{"compound": "Y2SiO4S", "space_group": "Pbcm", "system": "(011) surface, ending in O over S", "method": "r²SCAN", "surface energy [J/m²]": 1.15}
{"compound": "Mg2B", "space_group": "P-3m1, no. 164", "system": "(0001) surface plane, Mg-terminated, with Mg and 2 B beneath", "method": "r²SCAN", "surface energy [J/m²]": 0.67}
{"compound": "CrO5Se", "space_group": "P-1, no. 2", "system": "(100) surface plane, terminated by a half-occupied layer of O, with Se, O, a half-occupied layer of O and O beneath", "method": "r²SCAN", "surface energy [J/m²]": 0.39}
{"compound": "zinc-blende BN", "system": "(110) surface plane, terminated by a half-occupied layer of BN, with BN beneath", "method": "r²SCAN", "surface energy [J/m²]": 2.99}
{"compound": "Zn2AgSc3", "space_group": "P4/mmm, no. 123", "system": "(101) surface plane, ScZn-terminated, with ScAg beneath", "method": "r²SCAN", "surface energy [J/m²]": 1.62}
{"compound": "Fe2Sr2LiN3", "space_group": "C2/c, no. 15", "system": "(110) surface plane, terminated by a half-occupied layer of N, with LiSrFe beneath", "method": "r²SCAN", "surface energy [J/m²]": 1.12}
{"compound": "CrSb2", "space_group": "Pnnm, no. 58", "system": "(010) surface plane, terminated by a half-occupied layer of Cr, with Sb beneath", "method": "r²SCAN", "surface energy [J/m²]": 1.17}
{"compound": "TaSbO4", "space_group": "Pnna, no. 52", "system": "(110) surface plane, O-terminated, with O, O, Ta and O beneath", "method": "r²SCAN", "surface energy [J/m²]": 0.82}
{"compound": "Ti4SiC2", "space_group": "Cmcm, no. 63", "system": "(100) surface plane, Ti4SiC2-terminated, with Ti4SiC2 beneath", "method": "r²SCAN", "surface energy [J/m²]": 2.94}
{"compound": "RhNb", "space_group": "P4/mmm, no. 123", "system": "(101) surface plane, RhNb-terminated, with RhNb beneath", "method": "r²SCAN", "surface energy [J/m²]": 2.38}
{"compound": "TiSrBaSe4", "space_group": "P21/m, no. 11", "system": "(010) surface plane, Se-terminated, with BaSrTiSe2 beneath", "method": "r²SCAN+rVV10", "surface energy [J/m²]": 0.41}
{"compound": "TiCoAs", "space_group": "Pnma", "system": "(001) surface, ending in Co over As", "method": "r²SCAN", "surface energy [J/m²]": 2.24}
{"compound": "Sn2ZnCa4", "space_group": "R-3m, no. 166", "system": "(0001) surface plane, Ca-terminated, with Sn beneath", "method": "r²SCAN", "surface energy [J/m²]": 0.46}
{"compound": "CdSiN2", "space_group": "Pna21", "system": "(100) surface, ending in N over CdSi", "method": "r²SCAN", "surface energy [J/m²]": 1.73}
{"compound": "Hf2Pt3", "space_group": "I4/mmm", "system": "(001) surface, ending in half a plane of Pt over Hf", "method": "r²SCAN", "surface energy [J/m²]": 1.98}
{"compound": "SnPt2Y", "space_group": "P63/mmc, no. 194", "system": "(11-20) surface plane, SnPt2Y-terminated, with SnPt2Y beneath", "method": "r²SCAN", "surface energy [J/m²]": 1.34}
{"compound": "chalcopyrite SnMgP2", "system": "(101) surface plane, terminated by a half-occupied layer of P, with Mg, P and Sn beneath", "method": "r²SCAN", "surface energy [J/m²]": 0.91}
{"compound": "calcium-ferrite-type CaGa2O4", "space_group": "Pnma", "system": "(101) surface, ending in O (out of GaO) over O, Ga (out of GaO) and Ca", "method": "r²SCAN", "surface energy [J/m²]": 1.39}
{"compound": "Bi3TeS2", "space_group": "P-3m1, no. 164", "system": "(0001) surface plane, S-terminated, with Bi beneath", "method": "r²SCAN+rVV10", "surface energy [J/m²]": 0.15}
{"compound": "InAsS3", "space_group": "Pnma", "system": "(001) surface, ending in S over As", "method": "r²SCAN+rVV10", "surface energy [J/m²]": 0.16}
{"compound": "CaTi2O4", "space_group": "Cmcm", "system": "(100) surface, ending in CaTi2O4 over CaTi2O4", "method": "r²SCAN+U", "surface energy [J/m²]": 1.74}
{"compound": "LiRbF2", "space_group": "C2/c, no. 15", "system": "(110) surface plane, Li-terminated, with F beneath", "method": "r²SCAN", "surface energy [J/m²]": 0.43}
{"compound": "InGaAs2", "space_group": "I-42d", "system": "(101) surface, ending in half a plane of As over In", "method": "r²SCAN+rVV10", "surface energy [J/m²]": 0.97}
{"compound": "GaNi3Mg2", "space_group": "R-3m, no. 166", "system": "(0001) surface plane, terminated by a half-occupied layer of Ga, with Mg beneath", "method": "r²SCAN", "surface energy [J/m²]": 1.73}